Calculated properties

With PBE, we obtain for B2 C1 La1 Os6 in I4/mmm a volume per atom of 13.9 Å^3/atom.